First-principles data

MgCd2Hg3Te6 (P3m1) | PET-MAD-S 1.6+D3(BJ) (machine-learned potential) | single-crystal elastic constant C44: 9.10 GPa | polycrystalline Poisson's ratio ν (Hill average): 0.382 | vL (polycrystal): 2.885 km s⁻¹ | polycrystalline transverse sound velocity: 1.263 km s⁻¹ | Debye characteristic temperature from elastic data: 130.5 K
rhombohedral CsCO3 (R-3c, no. 167) | PBEsol | single-crystal elastic constant C44: 4.48 GPa | polycrystalline Poisson's ratio ν (Hill average): 0.376 | vL (polycrystal): 2.514 km s⁻¹ | polycrystalline transverse sound velocity: 1.122 km s⁻¹ | Debye characteristic temperature from elastic data: 132.2 K
tetragonal Co2RuSi3 (P4/mmm, no. 123) | PET-OMAD-S (machine-learned potential) | single-crystal elastic constant C44: 95.73 GPa | polycrystalline Poisson's ratio ν (Hill average): 0.333 | vL (polycrystal): 6.855 km s⁻¹ | polycrystalline transverse sound velocity: 3.430 km s⁻¹ | Debye characteristic temperature from elastic data: 514.2 K
rhombohedral In2Al5As5Bi2 (R3m, no. 160) | PET-MAD-S 1.6 (machine-learned potential) | single-crystal elastic constant C44: 23.12 GPa | polycrystalline Poisson's ratio ν (Hill average): 0.287 | vL (polycrystal): 4.306 km s⁻¹ | polycrystalline transverse sound velocity: 2.353 km s⁻¹ | Debye characteristic temperature from elastic data: 260.6 K